First-principles data

compound & space group & functional & lowest q = 0 optical phonon frequency ν_opt (minus sign if imaginary) [1/cm] \\
\hline
PtIrNi2Al4 & Pmm2 & MACE-MPA-0 (machine-learned potential) & 59.31 \\